1. baddeleyite-type hafnium dioxide, F atom occupying an O lattice site paired with a Nb atom occupying a Hf lattice site (F_{O}–Nb_{Hf}), charge 0, spin 1, on the O site with 3 Hf at a mean 2.08 Å, about C1 symmetry, nucleus: F with 2 Hf at 2.12 to 2.23 Å and 1 Nb at 2.22 Å, part of the defect, 2.22 Å from the atom with the most spin: PBEsol on HSE06 geometries net spin within the atom's Voronoi cell 0.061 electrons
2. 3C-silicon carbide (space group F-43m), Fe atom occupying a Si lattice site (Fe_{Si}), 3C polytype, charge +2, spin 1, about Td symmetry, nucleus: Si with 4 C at 1.88 to 1.89 Å, 4.37 Å from the atom with the most spin, mean of 6 alike: HSE06 hybrid DFT (remark: may be spin-contaminated) net spin within the atom's Voronoi cell 0.000 electrons